DFT results

Calculations on SrRuCdH6 (R3m) with AM05 yield an E_form of -0.36 eV/atom.